First-principles data

With r2SCAN+U, for one domain at 0 K, we obtain for rhombohedral bismuth iron oxide (space group R3c) a size of the longitudinal piezoelectric coefficient d along c of 17.1 pC/N.

Calculations on lead nickel vanadate (space group I41cd) with r2SCAN+U, for one domain at 0 K yield a size of the longitudinal piezoelectric coefficient d along c of 2.0 pC/N.

With r2SCAN+rVV10, for one domain at 0 K, we obtain for Ca4MnSe5 (space group I-4) a size of the longitudinal piezoelectric coefficient d along c of 0.0 pC/N.

Calculations on Er3GaS6 (space group Cmc21) with r2SCAN+rVV10, for one domain at 0 K yield a size of the longitudinal piezoelectric coefficient d along c of 1.3 pC/N.

Calculations on CaPrCrO4 (space group Cmc21) with r2SCAN+U, for one domain at 0 K yield a size of the longitudinal piezoelectric coefficient d along c of 1.7 pC/N.

Calculations on lithium calcium germanate (space group I-42m) with r2SCAN, for one domain at 0 K yield a size of the longitudinal piezoelectric coefficient d along c of 0.0 pC/N.

With r2SCAN+U, for one domain at 0 K, we obtain for CdNi2TeO6 (space group R3) a size of the longitudinal piezoelectric coefficient d along c of 2.6 pC/N.

Calculations on Cd3BeSe4 (space group P-43m) with r2SCAN, for one domain at 0 K yield a size of the longitudinal piezoelectric coefficient d along c of 0.0 pC/N.

Calculations on LaBiO3 (space group R3c) with r2SCAN, for one domain at 0 K yield a size of the longitudinal piezoelectric coefficient d along c of 4.5 pC/N.

Calculations on CdBeS2 (space group I-42d) with r2SCAN, for one domain at 0 K yield a size of the longitudinal piezoelectric coefficient d along c of 0.0 pC/N.

With r2SCAN+rVV10, for one domain at 0 K, we obtain for NaErTi2O6 (space group Pmn21) a size of the longitudinal piezoelectric coefficient d along c of 5.3 pC/N.

With r2SCAN, for one domain at 0 K, we obtain for Ba4Lu6O13 (space group Iba2) a size of the longitudinal piezoelectric coefficient d along c of 0.4 pC/N.